At the HISS level, zinc-site mercury (next to 1 Pd and 9 Zn) in Zn₁₁PdLa [No. 2] (1 in 22) shows a density of states N(E) averaged over approximately E_F ± 0.4 eV of 0.271 states/eV per atom.

At the GGA-PBEsol level, a (100) film of ScNiC2 (about 8 Å thick) shows a lattice parameter a of 3.329 Å, a length of lattice vector b of 7.191 Å, an average nearest-neighbor distance of 1.731 Å and a z_max − z_min of the atomic positions of 6.696 Å.

At the mBEEF level, copper-site silver in stannite CdCu₂SiTe₄ (1 in 8) shows a calculated maximum bandgap in the neighbourhood of the Fermi energy of 0.736 eV and a calculated HOMO-LUMO gap of 0.736 eV.

At the r²SCAN level, tungsten-site niobium in tungsten diarsenide (WAs₂) [No. 12] (1 in 12) shows an energy of substitution of -1.59 eV.

At the r²SCAN level, ZnHg3S4 [P63mc] shows a volume of 24.3 Å³ per atom.

According to r²SCAN, SnFeAg₂Se₂S₂ [No. 7] (remark: not the ground state; doubtful: it includes the strain energy of another functional's geometry) has a formation energy of -0.34 eV/atom.

At the r²SCAN+D3(BJ)-ATM level, arsenic-site sulfur (site 4 of 4) in Al₂Ga₅As₄Sb₃ [No. 8] (1 in 12) (remark: doubtful) shows an energy of substitution of 0.14 eV.

According to r²SCAN, GaB5P6 [Cm] has a lattice parameter a of 17.27 Å, a length of lattice vector b of 3.281 Å and a cell length c of 5.484 Å.

According to r²SCAN, silicon-site rhenium (site 6 of 8) in 24R-carborundum (4.17% Re) has a lattice parameter a of 3.092 Å, a cell length c of 60.72 Å, a mean dopant-site bond length (CN = 4) of 1.999 Å and a change in cell volume per atom of 1.304 %.

According to SOGGA, Ag₄Au₄Pt [No. 139] (remark: doubtful: it includes the strain energy of another functional's geometry) has a formation energy of -0.02 eV/atom.

At the mTASK level, a 2D sheet of Ge₂Bi₂S₅ [No. 164] (1 layer) shows a calculated min. direct gap of 1.363 eV.

According to SG4, aluminum-site cadmium in Al₂Pt₇CaBa₂ [No. 12] (1 in 6) (remark: doubtful: it includes the strain energy of another functional's geometry) has an energy of substitution of 2.13 eV.

At the r²SCAN-L level, neutral antisite arsenic on the indium sublattice (site 2 of 3) in AlIn₃N₃As [No. 156] (32-atom cell, from the pure elements) (remark: doubtful: it includes the strain energy of another functional's geometry) shows a formation energy of 2.64 eV.

According to GGA-PBEsol, Na substituting for Gd in hexagonal Gd2O3 [P-3m1] (25% Na) has a calculated maximum bandgap in the neighbourhood of the Fermi energy of 2.444 eV and a calculated HOMO-LUMO gap of 0.000 eV. In experiments on undoped Gd2O3 (Ia-3), the band gap is 5.3 eV (approximate).

At the r²SCAN+rVV10 level, InSiTe₃ [No. 162] shows a volume of 31.4 Å³ per atom.

According to LAK, scheelite lutetium vanadate (remark: doubtful: it includes the strain energy of another functional's geometry) has a formation energy of -3.32 eV/atom.

According to r²SCAN+D3(BJ)-ATM, cadmium-site bismuth in wurtzite-stannite CdCu₂SiS₄ (1 in 4) has a net spin magnetic moment per cell of 1 μB and a largest local magnetic moment (spin contribution) of 0.230 μB.

According to GGA-PBEsol, Zn₄HgS₃Te₂(112̄0) surface [No. 160] (8.1 Å film) has an ionisation energy of 5.54 eV.

At the PET-MAD-S 1.6+D3(BJ) (machine-learned potential) level, Sn₃Hf₂S₉Se [No. 8] shows a lowest zone-centre optic mode frequency (negative when imaginary) of 32.04 cm⁻¹.

At the BEEF-vdW level, the (010) surface of BaCaC2O6 [P21/m] (5.2 Å film) (remark: doubtful: it includes the strain energy of another functional's geometry) shows a specific surface energy of 0.78 J m⁻².

At the r²SCAN level, a film, in (101̄0) orientation, of NbTa₂P₃ (about 10 Å thick ({11-20} on the underlying hexagonal axes)) shows a work function Φ of 4.08 eV.

At the SevenNet-l3i5 (machine-learned potential) level, neutral carbon in an interstitial position in Co₃Mo₄ [No. 65] (28-atom cell, Co-rich) shows a formation energy of 1.03 eV.

At the OFR2 level, GaAlAs2 [P3m1] shows a calculated maximum bandgap in the neighbourhood of the Fermi energy of 1.036 eV and a calculated HOMO-LUMO gap of 1.036 eV.

At the HSEsol level, AlAg₇(100) surface [No. 139] (6.1 Å film) shows a work function Φ of 4.29 eV.

At the PBEsol+DMFT level, melilite-type CoSr₂Ge₂O₇ shows a highest long-lived on-site d-electron moment in the paramagnetic (PM) phase of 2.859 μB and a largest equal-time local magnetic moment of any d shell of 2.884 μB.

At the HSE level, TaGa₂SbO₈ [No. 65] shows a calculated maximum bandgap in the neighbourhood of the Fermi energy of 3.489 eV and a calculated HOMO-LUMO gap of 3.489 eV.

According to HISS, Al₃In₂P₃Sb₂ [No. 160] has a conduction-band effective mass of 0.16 mₑ.

At the GGA-PBEsol level, a neutral Sb-on-As antisite (site 1 of 2) in Ga4PAs2Sb [Pm] (32-atom cell, from the pure elements) shows a formation energy of 0.53 eV.

According to PET-MAD-S 1.6 (machine-learned potential), gold-site copper (site 1 of 4) in Sn₃In₃Au₄ [No. 156] (1 in 12) has an energy of substitution of 0.60 eV.

According to HSE, the (100) surface of SrIr2As2 [I4/mmm] (6.1 Å film) has a work function Φ of 4.25 eV.

According to rVV10, a 2D sheet of Al₃B₅N₅P₃ [No. 8] (1 layer) has a hole conductivity effective mass (directional harmonic mean) of 0.336 mₑ.

At the GGA-PBEsol level, germanium-site aluminum (next to 2 Ge and 8 Ti) in TaTi₄Ge₃ [No. 15] (1 in 12) (remark: doubtful: it relaxed to a cell whose proportions differ from the given one's by over 8%) shows a density of states N(E) averaged over approximately E_F ± 0.4 eV of 0.859 states/eV per atom.